Computed values

At the HSE03 level, a neutral S vacancy (site 2 of 3) in a sheet of Bi5S3SbTe6 (30 atoms per supercell) (remark: doubtful: the cells may differ in a second way, such as a distortion that only some of them made, so their differences needn't come from the stated change) shows an ionization energy of 5.22 eV. According to HSE06 hybrid DFT, a neutral O interstitial defect in Ge2PV6 (P31m, No. 157) (27-atom cell, μ_i = μ_i(pure element)) (remark: doubtful: it includes the strain energy of another functional's geometry) has a formation energy of -2.18 eV. According to HSE06 hybrid DFT, neutral antisite Pd on the Al sublattice in AlPd2Sr (P6_3/mmc, No. 194) (32-atom cell, μ_i = μ_i(pure element)) (remark: doubtful: it includes the strain energy of another functional's geometry) has a formation energy of 1.02 eV. According to HSE03, the (100) surface of CGe2Mn2Zr2 (I4/mmm, No. 139) (9.5 Å thin film) (remark: doubtful: it includes the strain energy of another functional's geometry) has a surface energy of 1.73 J/m2. At the HSE06 hybrid DFT level, Sb at the P position (site 2 of 2) in CsFO7P2Si (P2_1, No. 4) (on 1 of 8 sublattice sites) shows a calculated widest gap near the Fermi level of 5.391 eV and a calculated gap between filled and empty levels of 5.391 eV. At the HSE12s level, the (010) surface of CuSbSe3Sn (P2_1/m, No. 11) (8.0 Å thin film) shows an ionization energy of 5.32 eV. At the r2SCAN meta-GGA level, the (110) surface of Hf2NiTi (P4/mmm, No. 123) (8.8 Å thin film) shows a work function of 3.85 eV. At the DFT (PBEsol) level, AuIn2Pd8 (C2/m, No. 12) shows a lowest optical phonon at the zone centre (negative if imaginary) of 82.52 cm⁻¹. According to SG4, IrPZr2 (P2_1/m, No. 11) has a density of states within about 0.2 eV of the Fermi level of 0.714 states/eV per atom. According to r2SCAN meta-GGA, the (010) surface of ordered In0.4Ga0.6As0.6Sb0.4 (Cm, No. 8) (6.4 Å thin film) has an electron affinity of 4.51 eV. At the r2SCAN meta-GGA level, Au3CuIn4Zr4 (P-43m, No. 215) shows an onset of strong absorption (10 per μm) of 0.999 eV, a reflectance at 589 nm of 52.76 %, a refractive index at 589 nm of 4.650, an extinction coefficient at 589 nm of 2.729, a refractive index at 193 nm of 1.536 and an extinction coefficient at 193 nm of 2.314. At the HSE06 hybrid DFT level, the (10-10) surface of Al2CIn (P6_3/mmc, No. 194) (13.5 Å thin film) shows a calculated band gap of 0.00 eV. At the optB88-vdW level, the (10-10) surface of CaCuSn (P-62m, No. 189) (12.7 Å thin film) (remark: doubtful: it includes the strain energy of another functional's geometry) shows a surface energy of 1.13 J/m2. According to PET-OMAD-S (machine-learned potential), Ge at the Al position (site 1 of 2) in Al3Pd4Ti (R-3m, No. 166) (on 1 of 12 sublattice sites) has a substitution energy of 1.27 eV. According to r2SCAN meta-GGA, PbSrTe2 (P-31m, No. 162) has an elastic Debye temperature of 177.5 K. At the r2SCAN meta-GGA level, AuAgCu2 (P4/mmm) shows a lattice constant a of 4.003 Å and a lattice constant c of 3.613 Å.